Simulation summary

According to GGA-PBE, the silver diphosphide(001) surface [P2_1/c] (slab thickness = 3.6 Å) has a theoretical band gap of 0.0 eV.
According to HSE06+D3(BJ), an atomically thin sheet of BiSb5Se9 has a theoretical band gap of 1.0 eV.
At the PBE+D3(BJ) level, ZrSn2Se6 [C2/m] shows a theoretical band gap of 0.0 eV.
At the rVV10 level, an atomically thin sheet of MoSeTe [P-3m1] (N = 2 layers) shows a theoretical band gap of 1.0 eV.